Computed values

crystal & symmetry & system & functional & remark & energy of formation [eV/atom] \\
\hline
ordered Zr$_{2.5}$Ti$_{1.5}$PdAu & Imm2 & - & r2SCAN+SOC & - & -0.4 \\
Sr$_2$CaTaO$_6$ & C2/m & - & DFT (PBEsol) & - & -2.9 \\
Co$_3$Ni$_3$In$_2$ & Fmmm & - & DFT (PBEsol) & - & 0.1 \\
MgBePb2P4 & I-4 & - & PET-OMat-S (machine-learned potential) & - & -0.1 \\
CaLa$_5$ & P4/mmm & - & hybrid DFT (HSE06) & doubtful: it includes the strain energy of another functional's geometry & 0.0 \\
Pt3Sn4 & R-3m & - & MACE-MPA-0 (machine-learned potential) & - & -0.5 \\
FrAt & Pm-3m & - & hybrid DFT (HSE06) & - & -1.7 \\
Zr$_2$CrTi$_2$Mn & Cmcm & - & DFT (PBEsol) & - & -0.1 \\
Pb$_4$SnSSe$_4$ & R3m & - & hybrid DFT (HSE06) & - & -0.6 \\
YPd$_3$Ga$_4$ & P4/mmm & - & r2SCAN+SOC & - & -0.6 \\
KCaBr3 & R-3 & - & DFT-LDA & doubtful: it includes the strain energy of another functional's geometry & -2.2 \\
MgCd$_2$Sn$_2$Se$_5$ & R3m & - & hybrid DFT (HSE06) & doubtful: it includes the strain energy of another functional's geometry & -0.7 \\
Fe$_{12}$CoNi$_3$ & Pm-3m & - & DFT-LDA & - & 0.1 \\
Mg$_4$Pd$_5$Au & P4/mmm & - & DFT (r2SCAN) & - & -0.6 \\
TiCu2Ag2Al & Amm2 & - & DFT (r2SCAN) & - & -0.1 \\
Zn3SeTe2 & Cc & - & DFT (PBEsol) & - & -0.5 \\
Mn$_2$Hf$_3$S$_8$ & C2/m & - & GAM & - & -1.0 \\
Pt2GeSi & Pmma & - & SevenNet-l3i5 (machine-learned potential) & - & -0.5 \\
TiS$_3$ & Cmcm & two-dimensional crystal, 1-layer-thick film & DFT-LDA & doubtful: it includes the strain energy of another functional's geometry & -1.2 \\
Ti$_7$NbN$_8$ & R-3m & - & rev-vdW-DF2 & doubtful: it includes the strain energy of another functional's geometry & -1.8 \\
Pd5Pt7Al4 & Amm2 & - & DFT (PBEsol) & - & -0.7 \\
Cd$_6$Se$_4$TeS & C222 & - & DFT-LDA & doubtful: it includes the strain energy of another functional's geometry & -0.5 \\
Mg$_3$Zn$_3$S$_5$Se & Cm & - & PET-OMat-S (machine-learned potential) & - & -1.1 \\
Pt$_2$NiCu$_5$ & P-4m2 & - & DFT (PBEsol) & - & -0.1 \\